According to r2SCAN meta-GGA, PdMg2Ca (Cmcm, no. 63) has a mean Bader basin volume (Ca) of 16.0 Å³, a mean Bader basin volume (Mg) of 14.4 Å³ and a mean Bader basin volume (Pd) of 47.3 Å³.